DD-r²SCAN run on HfZrO4 (Pc), Co_Hf center, net spin 4 μB at charge +1 and 5 μB at charge 0, in a metastable form at charge +1 (remark: the same atoms are lower as another defect; may be a broken-symmetry spin state; the host also self-traps holes; such values missed their lab check) finished: optical ionization energy (vertical) for hole detrapping from charge +1 = 2.07 eV
HISS run on monoclinic HfO2 (P2_1/c), (H_i + F_O) complex, on the O site with 3 Hf neighbours at a mean 2.08 Å, net spin 1 μB at charge -1 and 0 μB at charge -2, in a metastable form at charge -2 (remark: one charge is never the lowest (negative U); such values missed their lab check) finished: vertical optical ionization energy, electron to the conduction band, initial charge state -2 = 0.99 eV
r2SCAN run on wurtzite GaN, (Va_N + Sn_Ga) complex, net spin 0 μB at charge +2 and 1 μB at charge +1 (remark: such energies were too low in their lab check) finished: vertical optical ionization energy, electron to the conduction band, initial charge state +1 = 1.21 eV, vertical PL energy, valence band hole captured by the defect at q = +1 = 1.16 eV
r2SCAN run on diamond cubic Si, (Li_i + Va_Si) complex, net spin 2 μB at charge -1 and 1 μB at charge -2 (remark: the spin is unsure; one charge would lose its carrier to a band; such energies were too low in their lab check) finished: vertical optical ionization energy, electron to the conduction band, initial charge state -2 = 0.08 eV, vertical PL energy, valence band hole captured by the defect at q = -2 = 0.69 eV
HSE06 run on 4H-SiC, Va_C center, on the quasi-cubic site of C, net spin 1 μB at charge -1 and 0 μB at charge -2 (remark: one charge is never the lowest (negative U); this level is far from its measurements; such energies were too low in their lab check) finished: vertical optical ionization energy, electron to the conduction band, initial charge state -2 = 1.00 eV, vertical PL energy, valence band hole captured by the defect at q = -2 = 2.14 eV
DD-r²SCAN run on wurtzite AlN, N_Al center, net spin 1 μB at charge -3 and 0 μB at charge -4, in a metastable form at charge -3 (remark: an unsure charge correction; such values missed their lab check) finished: vertical optical ionization energy, electron to the conduction band, initial charge state -4 = 2.66 eV, vertical PL energy, valence band hole captured by the defect at q = -4 = 3.99 eV
DD-r²SCAN run on c-In2O3, Va_O center, net spin 0 μB at charge +2 and 1 μB at charge +1 (remark: such values missed their lab check) finished: vertical optical ionization energy, electron to the conduction band, initial charge state +1 = 1.19 eV
HISS run on β-Si3N4, Va_N center, on the N site with 3 Si neighbours at a mean 1.74 Å, net spin 1 μB at charge -2 and 0 μB at charge -3 (remark: a lower electronic state was found; such values missed their lab check) finished: vertical optical ionization energy, electron to the conduction band, initial charge state -3 = 1.68 eV, vertical PL energy, valence band hole captured by the defect at q = -3 = 4.94 eV
r2SCAN run on diamond-cubic Ge (Fd-3m), Mn_i center, net spin 5 μB at charge +2 and 4 μB at charge +1 (remark: such energies were too low in their lab check) finished: vertical optical ionization energy, electron to the conduction band, initial charge state +1 = 0.33 eV, vertical PL energy, valence band hole captured by the defect at q = +1 = 0.11 eV
HSE06 run on monoclinic ZrO2 (P2_1/c), S_O center, on the O site with 3 Zr neighbours at a mean 2.09 Å, net spin 1 μB at charge +5 and 0 μB at charge +4, in a metastable form at charge +4 (remark: it has rearranged away from the named sites; one charge is never the lowest (negative U); an unsure charge correction; the host also self-traps holes; such energies were too low in their lab check) finished: optical ionization energy (vertical) for hole detrapping from charge +5 = 1.76 eV
HSE06 run on alpha-quartz SiO2 (P3221), P on Si's site, net spin 0 μB at charge +1 and 1 μB at charge 0 (remark: one charge is never the lowest (negative U); such energies were too low in their lab check) finished: vertical optical ionization energy, electron to the conduction band, initial charge state 0 = 5.18 eV, vertical PL energy, valence band hole captured by the defect at q = 0 = 2.65 eV
DD-r²SCAN run on beta-Ga2O3 (C2/m), Mg_Ga center, on the Ga site with 6 O neighbours at a mean 2.00 Å, net spin 2 μB at charge +1 and 1 μB at charge 0, in a metastable form at charge 0 (remark: the host also self-traps holes; such values missed their lab check) finished: optical ionization energy (vertical) for hole detrapping from charge +1 = 2.43 eV
HSE06 run on InGaZnO4 (P2/m), vanadium dopant on a gallium site, with its cations ordered, net spin 1 μB at charge +1 and 2 μB at charge 0 (remark: such energies were too low in their lab check) finished: vertical optical ionization energy, electron to the conduction band, initial charge state 0 = 1.70 eV, vertical PL energy, valence band hole captured by the defect at q = 0 = 1.32 eV
r2SCAN run on alpha-Al2O3 (R-3c), P_Al center, net spin 0 μB at charge 0 and 1 μB at charge -1 (remark: such energies were too low in their lab check) finished: vertical optical ionization energy, electron to the conduction band, initial charge state -1 = 4.24 eV, vertical PL energy, valence band hole captured by the defect at q = -1 = 2.91 eV
HSE06 run on wurtzite ZnO (P63mc), vacancy of O next to a vacancy of O, net spin 0 μB at charge +2 and 1 μB at charge +1 (remark: one charge is never the lowest (negative U); such energies were too low in their lab check) finished: vertical optical ionization energy, electron to the conduction band, initial charge state +1 = 1.66 eV, vertical PL energy, valence band hole captured by the defect at q = +1 = 0.89 eV
HISS run on zinc-blende SiGe, W_Si center, an ordered alloy, net spin 2 μB at charge 0 and 1 μB at charge -1 (remark: the same atoms are lower as another defect; the spin is unsure; such values missed their lab check) finished: vertical optical ionization energy, electron to the conduction band, initial charge state -1 = 0.06 eV, vertical PL energy, valence band hole captured by the defect at q = -1 = 1.29 eV
HSE06 run on hexagonal La2O3 (P-3m1), Zn_La center, net spin 2 μB at charge +1 and 1 μB at charge 0 (remark: the same atoms are lower as another defect; the host also self-traps holes; such energies were too low in their lab check) finished: optical ionization energy (vertical) for hole detrapping from charge +1 = 1.79 eV